Computed values

According to r²SCAN, the (10-10) surface of Y2SiSe [R-3m] (3.5 Å thick film) has a calculated band gap of 0.0 eV. At the HSE level, the (100) surface of Ir5Ru [Cmmm] (5.7 Å thick film) shows a density of states within about 0.2 eV of the Fermi level of 0.781 states/eV per atom. At the mBEEF level, a neutral missing Zr atom in SnZrRa2O6 [Fm-3m] (relative to the pure elements, supercell of 40 atoms) shows a formation energy of 16.9 eV. According to GGA-PBEsol, MgCa5 [P4/mmm] has an elastic constant C33 of 21.15 GPa, an elastic constant C44 of 16.51 GPa, a Poisson's ratio (Hill average) of 0.309, a longitudinal speed of sound in a polycrystal of 4.352 km/s, a transverse speed of sound in a polycrystal of 2.289 km/s and an elastic Debye temperature of 228.0 K.